crystal & space group & method & result \\
\hline
chromium vanadium telluride (CrV$_2$Te$_4$) & Cm, #8 & DFT-PBEsol & near-Fermi-level density of states (DOS, window half-width ≈ 0.2 eV) 0.671 states/eV per atom; electron spin polarization in an energy window around E$_F$ 11.81 %; maximum atom-resolved spin moment 2.722 Bohr magnetons \\
Mn$_3$Co$_4$Al intermetallic & Cmmm, #65 & DFT-PBEsol & volume per atom 11 Å³ per atom \\
C1 Te2 & Pnma, #62 & PET-OMat-S+D3(BJ) (machine-learned potential) & volume per atom 32 Å³ per atom \\
Mg3 Pb2 S4 Se2 Zn1 & P1, #1 & hybrid DFT (HSE06) & volume per atom 27 Å³ per atom \\